1. Tl2HgGeSe4 (I-42m): DFT-r2SCAN net magnetization 0.00 μB/atom
2. tetragonal LaOS (I4/mmm): DFT-PBE net magnetization 0.00 μB/atom
3. rhombohedral MgFe6Ge4 (R-3m): DFT-PBE net magnetization 0.00 μB/atom
4. NaNi2TeO6 (C2): r2SCAN+rVV10 net magnetization 0.00 μB/atom
5. monoclinic SnGe2As3 (C2/m): optB86b-vdW net magnetization 0.00 μB/atom
6. Na2Nb4O7(SeO3)4 (P-1): r2SCAN+rVV10 net magnetization 0.00 μB/atom
7. cubic K4Al3Si3O12Cl (P-43n): DFT-r2SCAN net magnetization 0.00 μB/atom
8. Rh2Be17 (P-6m2): DFT-PBE net magnetization 0.00 μB/atom
9. rhombohedral TlPdBr3 (R-3c): r2SCAN+rVV10 net magnetization 0.00 μB/atom
10. cubic Ti4H3 (Pm-3m): DFT-PBE net magnetization 0.00 μB/atom
11. rhombohedral GdCu3S3 (R-3): DFT-r2SCAN net magnetization 0.00 μB/atom
12. cubic Rb3Rh (Fm-3m): r2SCANh net magnetization 0.00 μB/atom